Simulation summary

rev-vdW-DF2 run on CH3CH(CH3)OH* → CH3CH(CH3)O* + H* step on an Rh(111) slab with 2.5 Me-amd per nm² already adsorbed, 1.57 nm² cell, Me-amd: N,N'-dimethylacetamidinate finished: stretched O-H bond length in the TS geometry (bond breaking) = 1.53 Å, imaginary frequency of the transition state (magnitude, rigid slab) = 433 cm⁻¹, net QTAIM charge on the adsorbate in the transition state = -0.34 e, ZPE correction to the forward barrier = -0.21 eV
HSE06 run on zincblende Si0.5Ge0.5, Au on the Si site, an ordered alloy, charge 0, spin 1/2, about Cs symmetry, nucleus: Au with 4 Ge at 2.43 to 2.51 Å, part of the defect, 2.5 Å from the atom with the most spin (remark: transition-metal guests' couplings missed their lab check; not the lowest state that a search found; the ground state is unsure; sensitive to the k-mesh; rough, as it's sensitive to the k-mesh; the orbital term is left out, and may be large) finished: isotropic HFCC of gold-197 = -38.5 MHz, ¹⁹⁷Au hyperfine anisotropy parameter (A∥ − a_iso)/2 = -17.6 MHz